Calculated properties

formula & space group & system & method & remark & surface formation energy [J/m2] \\
\hline
scheelite hafnium germanate(101) surface & - & t_film = 8.8 Å & HSE06 hybrid DFT & - & 1.65 \\
NiPS(110) surface & Pca21 & t_film = 7.7 Å & HSE12s & doubtful: it includes the strain energy of another functional's geometry & 0.63 \\
Mn3Sn & P63/mmc & (10-10) surface, 4.6 Å film & DFT (PBEsol) & doubtful & 1.14 \\
In2Au5(001) surface & C2/c & t_film = 3.8 Å & HSE06 hybrid DFT & doubtful: it includes the strain energy of another functional's geometry & 0.71 \\